{"formula": "Ag₅Al", "sg": "Pmmn, orthorhombic", "case": "Ge(Al) center, sublattice concentration 1/4", "xc": "DFT (PBEsol)", "density of states within about 0.4 eV of the Fermi level [states/eV per atom]": 0.296}
{"formula": "Fe₁₄CoGe", "sg": "Cmmm, orthorhombic", "case": "neutral v(Fe) center (site 1 of 6), 32-atom supercell", "xc": "DFT (PBEsol)", "density of states within about 0.4 eV of the Fermi level [states/eV per atom]": 0.961, "spin polarisation near the Fermi level [%]": -1.73, "net spin moment of the cell [μB]": 63.64, "largest spin moment on one atom [μB]": 2.444}
{"formula": "SrPt3", "sg": "R-3m", "case": "neutral Pt vacancy (site 1 of 3), 36-atom cell", "xc": "DFT (r2SCAN)", "density of states within about 0.4 eV of the Fermi level [states/eV per atom]": 0.565}
{"formula": "Ta2Sn4Pt2PSe15", "sg": "P3m1", "case": "far pair", "xc": "hybrid DFT (HSE06)", "density of states within about 0.4 eV of the Fermi level [states/eV per atom]": 0.229}
{"formula": "YRh2Zn3", "sg": "P6/mmm", "xc": "r2SCAN+SOC", "density of states within about 0.4 eV of the Fermi level [states/eV per atom]": 0.573}
{"formula": "G-phase Ti₆Ni₇Al₁₆", "case": "neutral v(Ni) center (site 2 of 2), 29-atom supercell", "xc": "DFT (PBEsol)", "density of states within about 0.4 eV of the Fermi level [states/eV per atom]": 0.455}
{"formula": "Ta5Si3", "sg": "Fmmm", "case": "Bi substituting for Si (9-fold site), 1 in 12", "xc": "hybrid DFT (HSE06)", "density of states within about 0.4 eV of the Fermi level [states/eV per atom]": 0.330}
{"formula": "LaSc₂Rh₉", "sg": "C2/m, monoclinic", "xc": "rVV10", "density of states within about 0.4 eV of the Fermi level [states/eV per atom]": 1.020}
{"formula": "Heusler LiNi₂Ge", "case": "neutral Ni(Ge) center, 32-atom supercell", "xc": "MS-B86bl", "density of states within about 0.4 eV of the Fermi level [states/eV per atom]": 0.656}
{"formula": "Cu₂RhI₆", "sg": "R3̄, rhombohedral", "xc": "HISS+SOC", "density of states within about 0.4 eV of the Fermi level [states/eV per atom]": 0.608}
{"formula": "AgS₂", "sg": "Pa3̄, cubic", "xc": "BEEF-vdW", "density of states within about 0.4 eV of the Fermi level [states/eV per atom]": 0.483}
{"formula": "Ti6PdBi", "sg": "Pm-3", "xc": "DFT (PBEsol)", "density of states within about 0.4 eV of the Fermi level [states/eV per atom]": 1.113}